Calculations on an O vacancy (charge -2; 0.4 Å into the amorphous SiO2 from the interface; nearest its centre are Si at 1.3 Å, Si at 1.4 Å and O at 2.2 Å) in a stack of SiO2 on Si3N4 with PBEsol on HSE06 geometries (remark: atoms' shifts narrowly missed their lab check; one small model of the interface; the carrier is trapped on other atoms nearby) yield a defect-induced initial-state N 1s CLS of a single atom at 3.6 Å from the centre of the defect of -1.04 eV, an initial-state contribution to the defect-induced Si 2p binding-energy shift ΔE$_{B}$ of an individual atom 3.7 Å from the defect center (algebraically lower of 2 distinct shifts at that distance) of -1.32 eV, a defect-induced Si 2p BE shift without final-state effects (one atom 3.7 Å from the defect center, higher signed value of the 2 site types there) of -0.95 eV, a defect-induced initial-state Si 2p CLS of a single atom at 3.8 Å from the centre of the defect of -0.75 eV and a defect-induced initial-state O 1s CLS of a single atom at 3.8 Å from the centre of the defect of -0.75 eV.